{"formula": "InGaZnO4", "sg": "P2/m, No. 10", "case": "Zn_Ga-Zn_Ga associate, Ga and Zn ordered in rows, charge 0, spin 1, about C2h symmetry, nucleus: In with 6 O at 2.15 to 2.21 Å, 4.62 Å from the atom with the most spin, mean of 4 alike", "xc": "hybrid DFT (HSE06)", "remark": "the isotropic part lacks core polarization", "¹¹⁵In isotropic hyperfine constant [MHz]": -6.71, "¹¹⁵In dipolar hyperfine coupling T (A∥ = A_iso + 2T) [MHz]": 0.23}
{"formula": "bixbyite In2O3", "case": "F_i-Ge_In associate, charge +1, spin 1/2, on the In site with 6 O at a mean 2.18 Å, about C1 symmetry, nucleus: In with 6 O at 2.12 to 2.31 Å, 4.45 Å from the atom with the most spin", "xc": "PBEsol on HSE06 geometries", "remark": "a lower, rearranged state exists; the isotropic part lacks core polarization", "¹¹⁵In isotropic hyperfine constant [MHz]": -46.6, "¹¹⁵In dipolar hyperfine coupling T (A∥ = A_iso + 2T) [MHz]": 4.93}